Computed values

underdense amorphous InGaZnO4 of density 5.53 g/cm³, Zn atom (bonded to 4 O at 1.94 to 2.04 Å) (the highest in coupling of 3 such), no defects, quench #1; HSE06 on r²SCAN geometries (remark: such values missed their lab check; a learned potential made the glass); C_Q (e²qQ/h) of ⁶⁷Zn: 23.0 MHz